Computed values

RPBE//r2SCAN+rVV10 run on otherwise bare Si(001)-(2×1), reaction SiH2Cl* → SiHCl* + H* (decomposition of an adsorbed fragment; the group's H moves to a surface Si atom that is three or more bonds from its site, and its Si atom bonds to a surface Si atom that is two bonds from its site) at the two atoms of one dimer (Ge-SiH2Cl and Ge-Cl), 2.36 nm² cell (remark: not checked against measurements; the reference surface relaxed to a lower form) finished: best-site reaction energy to the product, among the sites sampled = -0.82 eV